Nd3GaO6 in Cmc21, no. 36 by HSE (remark: 4f levels left out) -> calculated band-gap energy 5.29 eV
NaLuSi in F-43m, no. 216 by r²SCAN -> calculated band-gap energy 0.83 eV
MgAl2As2 in R-3m, no. 166 by r2SCAN+rVV10 -> calculated band-gap energy 0.07 eV
Cs2I5Br in Cm, no. 8 by G0W0 with spin-orbit coupling -> calculated band-gap energy 3.10 eV
InGaPS in P-3m1, no. 164 by r2SCAN+rVV10 -> calculated band-gap energy 0.93 eV
YGeAsO6 in P312, no. 149 by HSE -> calculated band-gap energy 6.09 eV
LiYbAlF6 in P-31c, no. 163 by r²SCAN -> calculated band-gap energy 0.25 eV
RbNaPb2O3 in R32, no. 155 by HSE -> calculated band-gap energy 3.02 eV
Cs2SnI2Cl2 in Fmm2, no. 42 by r2SCAN+rVV10 -> calculated band-gap energy 1.74 eV; vs measured: Cs2SnI2Cl2 (I4/mmm): optical gap = 2.62 eV (powder, diffuse reflectance)
BaAgSb in P63/mmc, no. 194 by HSE -> calculated band-gap energy 0.50 eV
RbLuO2 in R-3m, no. 166 by HSE -> calculated band-gap energy 5.02 eV
HfSnS3 in Cmc21, no. 36 by DD-r2SCANH with spin-orbit coupling -> calculated band-gap energy 1.88 eV